Within r²SCAN, H_i in a-InGaZnO<sub>4</sub> (one H–Zn bond (1.69 Å) and one H–In bond (1.85 Å), first O neighbour of H at 2.54 Å, defect in the -1 charge state) (remark: a learned potential made the glass; this method's wavenumbers just missed their lab check) is found to have a top harmonic frequency among the H vibrations of 1726 cm-1 and a net charge on H by Bader partitioning of -0.45 e.